Computed values

Calculations on orthorhombic Sr$_{2}$Cr$_{2}$O$_{5}$ [Pmmm] ((001)-layered antiferromagnetic order) with PBEsol+U+SOC (remark: doubtful: it includes the strain energy of another functional's geometry) yield an energy difference ΔE relative to the ferromagnetically initialised solution of -72.73 meV per Cr atom.
Calculations on monoclinic CrIBr$_{2}$ [C2] (NSP calculation) with DFT (LDA) (remark: doubtful: it includes the strain energy of another functional's geometry) yield an energy difference ΔE relative to the ferromagnetically initialised solution of 1175 meV per Cr atom.
With SCAN+rVV10, we obtain for orthorhombic TlCrO$_{2}$Cl$_{2}$ [Pmm2] (NSP calculation) an energy difference ΔE relative to the ferromagnetically initialised solution of 1695 meV per Cr atom.
With vdW-DF-cx, we obtain for LaCrO4 [I41/a] (no spin) (remark: doubtful: it includes the strain energy of another functional's geometry) an energy difference ΔE relative to the ferromagnetically initialised solution of 157.9 meV per Cr atom.
With DFT-HSE06, we obtain for monoclinic Cr$_{2}$Ga$_{2}$SeS$_{5}$ [Cm] (NSP calculation) (remark: doubtful: it includes the strain energy of another functional's geometry) an energy difference ΔE relative to the ferromagnetically initialised solution of 3071 meV per Cr atom.
With rSCAN, we obtain for double perovskite Sr$_{2}$CrNbO$_{6}$ (NSP calculation) (remark: doubtful: it includes the strain energy of another functional's geometry) an energy difference ΔE relative to the ferromagnetically initialised solution of 1998 meV per Cr atom.
Calculations on Sb2CrO2S3 [I4/mmm] (no spin) with rev-vdW-DF2 (remark: doubtful: it includes the strain energy of another functional's geometry) yield an energy difference ΔE relative to the ferromagnetically initialised solution of 777.2 meV per Cr atom.
With DFT (LDA), we obtain for monoclinic CrGaSe$_{3}$ [P2$_{1}$/m] ((010)-layered antiferromagnetic order) (remark: doubtful: it includes the strain energy of another functional's geometry) an energy difference ΔE relative to the ferromagnetically initialised solution of -4.25 meV per Cr atom.
With DFT-r2SCAN, we obtain for orthorhombic Hf$_{3}$Cr$_{2}$In$_{3}$ [Immm] ((010)-layered antiferromagnetic order) (remark: doubtful: it includes the strain energy of another functional's geometry) an energy difference ΔE relative to the ferromagnetically initialised solution of -252.0 meV per Cr atom.
Calculations on tetragonal Rb$_{2}$CrCl$_{2}$Br$_{2}$ [I4/mmm] ((001)-layered antiferromagnetic order) with DFT-r2SCAN (remark: doubtful: it includes the strain energy of another functional's geometry) yield an energy difference ΔE relative to the ferromagnetically initialised solution of -29.13 meV per Cr atom.
Calculations on YLuCr2O8 [I-4m2] (no spin) with SCAN (remark: doubtful: it includes the strain energy of another functional's geometry) yield an energy difference ΔE relative to the ferromagnetically initialised solution of 443.3 meV per Cr atom.
Calculations on tetragonal CrGaBr$_{2}$F [P4/mmm] ((110)-layered antiferromagnetic order) with DFT-r2SCAN (remark: doubtful: it includes the strain energy of another functional's geometry) yield an energy difference ΔE relative to the ferromagnetically initialised solution of 76.38 meV per Cr atom.
Calculations on tetragonal CrAu$_{6}$In [P4/mmm] ((110)-layered antiferromagnetic order) with r²SCAN-L (remark: doubtful: it includes the strain energy of another functional's geometry) yield an energy difference ΔE relative to the ferromagnetically initialised solution of 8.77 meV per Cr atom.
With DFT-r2SCAN, we obtain for CrZr2NbN4 [I-4m2] (spins alternating (001) planes) (remark: doubtful: it includes the strain energy of another functional's geometry) an energy difference ΔE relative to the ferromagnetically initialised solution of -23.75 meV per Cr atom.
With r²SCAN-L, we obtain for tetragonal LaCrCl$_{2}$F$_{4}$ [I4/mmm] ((001)-layered antiferromagnetic order) (remark: doubtful: it includes the strain energy of another functional's geometry) an energy difference ΔE relative to the ferromagnetically initialised solution of -0.04 meV per Cr atom.
Calculations on orthorhombic CrGeO$_{3}$ [Pmma] ((100)-layered antiferromagnetic order) with DFT-HSE06 (remark: doubtful: it includes the strain energy of another functional's geometry) yield an energy difference ΔE relative to the ferromagnetically initialised solution of -76.38 meV per Cr atom.
With DFT-r2SCAN, we obtain for tetragonal CrPd$_{4}$Au$_{3}$ [I4/mmm] ((101)-layered antiferromagnetic order) (remark: doubtful: it includes the strain energy of another functional's geometry) an energy difference ΔE relative to the ferromagnetically initialised solution of 11.82 meV per Cr atom.
Calculations on rhombohedral Cr$_{5}$Al$_{2}$CN$_{2}$ [R$\bar{3}$m] (NSP calculation) with GAM (remark: doubtful: it includes the strain energy of another functional's geometry) yield an energy difference ΔE relative to the ferromagnetically initialised solution of 248.7 meV per Cr atom.
Calculations on Sr2Cr3As2O2 [I4/mmm] (no spin) with MS1 (remark: doubtful: it includes the strain energy of another functional's geometry) yield an energy difference ΔE relative to the ferromagnetically initialised solution of 833.1 meV per Cr atom.
Calculations on layered lithium chromium oxide (NSP calculation) with PBEsol+U (remark: doubtful: it includes the strain energy of another functional's geometry) yield an energy difference ΔE relative to the ferromagnetically initialised solution of 2689 meV per Cr atom.
Calculations on trigonal Cr$_{2}$BiTe$_{6}$ [P$\bar{3}$1m] (NSP calculation) with DFT-r2SCAN (remark: doubtful: it includes the strain energy of another functional's geometry) yield an energy difference ΔE relative to the ferromagnetically initialised solution of 1636 meV per Cr atom.
Calculations on Sr2CrTaO6 [P4/mbm] (no spin) with DFT-PBEsol yield an energy difference ΔE relative to the ferromagnetically initialised solution of 601.4 meV per Cr atom.
Calculations on monoclinic CsK$_{2}$Cr$_{3}$Te$_{6}$ [C2/m] (NSP calculation) with LDA+U (remark: doubtful: it includes the strain energy of another functional's geometry) yield an energy difference ΔE relative to the ferromagnetically initialised solution of 2307 meV per Cr atom.
Calculations on monoclinic PdCrSe$_{4}$ [P2/m] ((001)-layered antiferromagnetic order) with mBEEF (remark: doubtful: it includes the strain energy of another functional's geometry) yield an energy difference ΔE relative to the ferromagnetically initialised solution of -2.37 meV per Cr atom.